First-principles data

Hf6RuPb2 (P-62m) was studied in DFT-r2SCAN, where its shear modulus of elasticity equals 49 GPa and its Young's modulus E equals 129 GPa.
Sc3TiNi4 (P4/mmm) was studied in DFT-r2SCAN, where its shear modulus of elasticity equals 51 GPa and its Young's modulus E equals 135 GPa.
In experiments on C (diamond, Fd-3m), the shear modulus is 535.7 GPa (298 K, isotropic average) and the Young's modulus is 1000 GPa (type IIa). Within r²SCAN+rVV10, carbon (Immm) is found to have a shear modulus of elasticity of 36 GPa and a Young's modulus E of 86 GPa.
Gd3Pd6Ga2 (Im-3m) was studied in DFT-r2SCAN, where its shear modulus of elasticity equals 44 GPa and its Young's modulus E equals 116 GPa.
Sc2TaB6 (P6/mmm) was studied in r²SCAN+rVV10, where its shear modulus of elasticity equals 248 GPa and its Young's modulus E equals 554 GPa.
SrRuGe (P4/nmm) was studied in r²SCAN+rVV10, where its shear modulus of elasticity equals 36 GPa and its Young's modulus E equals 88 GPa.
MnCo5Ga4 (P4/mmm) was studied in DFT-r2SCAN, where its shear modulus of elasticity equals 92 GPa and its Young's modulus E equals 236 GPa.
Sr2MnSi2O7 melilite was studied in r²SCAN+U+rVV10, where its shear modulus of elasticity equals 39 GPa and its Young's modulus E equals 103 GPa.
Tm7ScTa8C16 (P-1) was studied in DFT-r2SCAN, where its shear modulus of elasticity equals 178 GPa and its Young's modulus E equals 425 GPa.
K3NpO4(O2) (P21/c) was studied in DFT-r2SCAN, where its shear modulus of elasticity equals 11 GPa and its Young's modulus E equals 30 GPa.
Within DFT-r2SCAN, Mg2MnWO6 (P2_1/c) is found to have a shear modulus of elasticity of 71 GPa and a Young's modulus E of 183 GPa.
Within DFT-r2SCAN, Hf3Nb2Al3 (P6_3/mcm) is found to have a shear modulus of elasticity of 68 GPa and a Young's modulus E of 174 GPa.
Within DFT-r2SCAN, Gd11ScAl20O48 (F222) is found to have a shear modulus of elasticity of 108 GPa and a Young's modulus E of 272 GPa.
Within r²SCAN+rVV10, CaHf15O31 (P1) is found to have a shear modulus of elasticity of 95 GPa and a Young's modulus E of 246 GPa.
LaZn5 (P6/mmm) was studied in r²SCAN+rVV10, where its shear modulus of elasticity equals 42 GPa and its Young's modulus E equals 108 GPa.
Within DFT-r2SCAN, YTi7Nb8C16 (P-1) is found to have a shear modulus of elasticity of 199 GPa and a Young's modulus E of 480 GPa.
Rb3GdBr6 (C2) was studied in r²SCAN+rVV10, where its shear modulus of elasticity equals 4 GPa and its Young's modulus E equals 11 GPa.
MgScCrS4 (Imma) was studied in DFT-r2SCAN, where its shear modulus of elasticity equals 31 GPa and its Young's modulus E equals 82 GPa.
Within r²SCAN+rVV10, Zn2BeO3 (Cc) is found to have a shear modulus of elasticity of 68 GPa and a Young's modulus E of 179 GPa.
Within DFT-r2SCAN, TaNb6In (R-3m) is found to have a shear modulus of elasticity of 53 GPa and a Young's modulus E of 144 GPa.
MgSnTeO6 (P-31c) was studied in DFT-r2SCAN, where its shear modulus of elasticity equals 68 GPa and its Young's modulus E equals 173 GPa.
Within r²SCAN+rVV10, Ca2HgSe3 (Cc) is found to have a shear modulus of elasticity of 5 GPa and a Young's modulus E of 15 GPa.
LaPd6Sb4 (P-6m2) was studied in DFT-r2SCAN, where its shear modulus of elasticity equals 31 GPa and its Young's modulus E equals 85 GPa.
barium trimolybdate (P2_1/c) was studied in DFT-r2SCAN, where its shear modulus of elasticity equals 31 GPa and its Young's modulus E equals 77 GPa.
Within DFT-r2SCAN, SrThN2 (R-3m) is found to have a shear modulus of elasticity of 72 GPa and a Young's modulus E of 181 GPa.
Within DFT-r2SCAN, Tm2V3Ge4 (P2_1/c) is found to have a shear modulus of elasticity of 86 GPa and a Young's modulus E of 202 GPa.
PbHf2O5 (Cmmm) was studied in DFT-r2SCAN, where its shear modulus of elasticity equals 74 GPa and its Young's modulus E equals 195 GPa.
Within DFT-PBEsol, CsCl-type LaIn is found to have a shear modulus of elasticity of 22 GPa and a Young's modulus E of 57 GPa.
Within r²SCAN+U, NaLi2CrO4 (I-42m) is found to have a shear modulus of elasticity of 26 GPa and a Young's modulus E of 67 GPa.
ordered Hf0.5Zr0.5C (P4/mmm) was studied in r²SCAN+rVV10, where its shear modulus of elasticity equals 186 GPa and its Young's modulus E equals 445 GPa.
Within DFT-r2SCAN, Cu2ZnSiTe3S (Cm) is found to have a shear modulus of elasticity of 30 GPa and a Young's modulus E of 77 GPa.
Within DFT-r2SCAN, C15 HfW2 (Fd-3m) is found to have a shear modulus of elasticity of 102 GPa and a Young's modulus E of 267 GPa.